DFT results

Co9FeNi2 in No. 156 by HSE06 → ΔHf -0.08 eV atom⁻¹
ordered Mg0.5Hg0.5Se in No. 122 by HSE06 → ΔHf -0.86 eV atom⁻¹
ordered In0.2Ga0.4Al0.4P in No. 21 by HSE06 → ΔHf -0.55 eV atom⁻¹
CoNiRhV in No. 47 by MS-PBEl (remark: doubtful: it includes the strain energy of another functional's geometry) → ΔHf -0.30 eV atom⁻¹
BiI6InK2 in No. 146 by MS2 (remark: doubtful: it includes the strain energy of another functional's geometry) → ΔHf -1.00 eV atom⁻¹
Hg2Cd2S2TeSe in P4/mmm by HSE06 → ΔHf -0.23 eV atom⁻¹
MgPSbSn in No. 24 by r2SCAN → ΔHf -0.27 eV atom⁻¹
InPd4SbSn2 in No. 139 by r2SCAN+rVV10 → ΔHf -0.25 eV atom⁻¹
AlMg8 in No. 139 by PET-OMat-S (machine-learned potential) → ΔHf 0.01 eV atom⁻¹
ordered ScIn0.5Ga0.5O3 in No. 148, R-3 atomic arrangement with 33% mixed pairs by PBEsol → ΔHf -2.64 eV atom⁻¹
In2NSr4 in No. 141 by r2SCAN → ΔHf -0.66 eV atom⁻¹
AsGa2In2N3 in No. 160 by vdW-DF-C09 → ΔHf -0.23 eV atom⁻¹
BGaTa4 in No. 124 by PBEsol → ΔHf -0.45 eV atom⁻¹
CsMgIrCl6 in P312 by SevenNet-l3i5+D3(BJ) (machine-learned potential) → ΔHf -1.40 eV atom⁻¹
Bi3Sb2ScSe9 in No. 156 by r2SCAN+D3(BJ) → ΔHf -0.62 eV atom⁻¹
As2BGa3N2 in No. 6 by r2SCAN → ΔHf -0.30 eV atom⁻¹
ordered MgS0.25Se0.75 in No. 25 by r2SCAN → ΔHf -1.51 eV atom⁻¹
Cu5Hg in No. 123 by r2SCAN → ΔHf 0.10 eV atom⁻¹
Al2PdPtSc4 in No. 25 by PET-OMat-S (machine-learned potential) → ΔHf -0.73 eV atom⁻¹
Co4Pt5Cu in P4/mmm by MACE-MPA-0 (machine-learned potential) → ΔHf -0.10 eV atom⁻¹
magnesium molybdate in No. 15 by HSE06 (remark: doubtful: it includes the strain energy of another functional's geometry) → ΔHf -2.24 eV atom⁻¹; vs lab value: MgMoO4 (C2/m): formation enthalpy -335.5 kcal/mol (298 K)
In3GaTe4 in Pmmm by PET-OMAD-S (machine-learned potential) → ΔHf -0.27 eV atom⁻¹
ordered ZnS0.25Se0.25Te0.5 in No. 12 by PBEsol → ΔHf -0.29 eV atom⁻¹
lithium metavanadate in No. 148 by PBEsol → ΔHf -2.41 eV atom⁻¹
AgAuZn2 in No. 123 by PBEsol → ΔHf -0.15 eV atom⁻¹
InTa3Bi5 in P6/mmm by PET-OMat-S (machine-learned potential) → ΔHf 0.21 eV atom⁻¹
GeTe2 in P63mc by rev-vdW-DF2 → ΔHf 0.04 eV atom⁻¹
ordered Ti1.5Zr0.5BiP in No. 164, P3m1 atomic arrangement with 4% mixed pairs by HSE06 (remark: doubtful: it includes the strain energy of another functional's geometry) → ΔHf -0.92 eV atom⁻¹
monoclinic silver monoxide by r2SCAN (remark: doubtful: two programs disagree under PBEsol) → ΔHf -0.20 eV atom⁻¹; vs lab value: formation enthalpy -5.8 kcal/mol for Ag2O2 (298 K)
Mg6W in No. 225 by optB88-vdW → ΔHf 0.29 eV atom⁻¹
Pb2GeSiP4 in I-4 by PBEsol → ΔHf 0.04 eV atom⁻¹
Co3Cr2Cu in No. 123 by PBEsol → ΔHf 0.08 eV atom⁻¹